Simulation summary

When rhombohedral Na2LiAg3C6 (R32) is calculated with LDA, the volume is 17.9 Å³ per atom. We ran PBEsol on orthorhombic Ca3SnF2 (Cmcm) and found that its volume is 22.3 Å³ per atom.